Simulation summary

a-HfO$_{2}$ with 6.7 F/nm², reaction F* + Hf(MeCp)2Me(OMe) → OMe* + Hf(MeCp)2MeF (Hf(MeCp)2Me(OMe) = methoxo(methyl)bis(methylcyclopentadienyl)hafnium), 1.19 nm² cell, gas at 10 Pa by transition-state theory on r2SCAN+rVV10 (remark: this method missed its lab check on sticking probabilities; one patch of a glass that a learned potential made; the saddle may be that of another motion; the slab has a lower form) → log₁₀ of the net reaction rate per surface site (s⁻¹) at 150 °C, side reactions ignored 0.7, log₁₀ of the net reaction rate per surface site (s⁻¹) at 250 °C, side reactions ignored 3.4, log₁₀ of the net reaction rate per surface site (s⁻¹) at 350 °C, side reactions ignored 3.4, log₁₀ of the net reaction rate per surface site (s⁻¹) at 450 °C, side reactions ignored 2.5
clean TiN(100), reaction [C3H4F3S]* + MoCl5 → Cl* + [C3H4F3S]MoCl4 at a full inhibitor layer of CF3C2H4SH (bound by CF3C2H4SH → C3H4SF3* + ½ H2; 5.6 per nm²), less one molecule per cell,, 1.78 nm² cell, gas at 10 Pa by transition-state theory on optB88-vdW//r2SCAN+rVV10 (remark: not checked against measurements; from a constrained structure, not a true saddle; in the adsorbed product the ligand only bridges to the surface; its electronic state is in doubt; other bonds change too; the top may be a constrained point on the way into the layer; with estimated vibrations) → log₁₀ of the net reaction rate per surface site (s⁻¹) at 250 °C, side reactions ignored -10.2, log₁₀ of the net reaction rate per surface site (s⁻¹) at 400 °C, side reactions ignored -8.5, log₁₀ of the net reaction rate per surface site (s⁻¹) at 550 °C, side reactions ignored -7.3